## Au₂Cu (P3̄m1), (0001) facet, 13.4 Å film
DFT-LDA results
density of states within about 0.2 eV of the Fermi level: 0.289 states/eV per atom

## MgCu2-type ScNi₂, substitutional Hf impurity at the Sc site (Hf_Sc), 25% Hf
r²SCAN results
remark: doubtful: the average over energy may be far from the value at the Fermi level itself, and can even change the other way
density of states within about 0.4 eV of the Fermi level: 0.702 states/eV per atom

## Nb₂WMo₂ (C2/m)
GGA-PBE results
density of states within about 0.2 eV of the Fermi level: 0.544 states/eV per atom

## MoSi2-type Ti₂Pd, (100) facet, 6.2 Å film
GGA-PBEsol results
work function: 3.72 eV

## BiSb3Se3Te3 (Cm)
HSE06@PBE results
calculated band gap: 0.30 eV

## ScInGaAlS6 (Cm)
PET-MAD-S 1.6 (machine-learned potential) results
remark: doubtful: the cell and its end members may not have kept one structure
energy of mixing from In2GaAlS6 and Sc2GaAlS6 in the Cm structure: -16.18 meV/atom

## CuO, (101)-oriented slab, about 8 Å thick, with Se for the outermost O
PBE+D4 results
density of states within about 0.2 eV of the Fermi level: 0.422 states/eV per atom
spin polarisation near the Fermi level: 6.40 %
largest spin moment on one atom: 0.333 μB

## WMoS₃Se (Cm), 2D slab, 1 layer
r2SCAN+D3(BJ) results
remark: doubtful
ionization potential: 6.06 eV

## CdZnSiO₄ (I2₁2₁2₁), neutral antisite Cd on the Si sublattice (Cd_Si), 28-atom cell, from the pure elements
PET-OMat-S (machine-learned potential) results
defect formation energy: 9.74 eV

## In₅P₂As₂Sb (I4̄m2), (100) facet, 8.6 Å film
GGA-PBEsol results
calculated smallest direct gap: 0.682 eV

## ordered InSe₀.₇₅S₀.₂₅ (Pm), 2D slab, 1 layer
HSE06@PBE results
calculated smallest direct gap: 2.446 eV

## WZrSb2Cl2 (P-6m2)
DFT-LDA results
density of states within about 0.4 eV of the Fermi level: 0.431 states/eV per atom